First-principles data

rev-vdW-DF2 run on solid Ti(C9H18N2O)2 (C9H18N2O has SMILES CC1(C)C[N-]CCOCC[N-]C1), molecular crystal, P21/c symmetry, primitive-cell Z = 4, hypothetical structure with the Zr analogue as template finished: mean Ti-N bond length = 1.965 Å, mean Ti-O bond length = 2.521 Å, shortest intermolecular H-H contact = 2.05 Å, shortest intermolecular C-H contact = 2.78 Å, shortest intermolecular O-H contact = 2.59 Å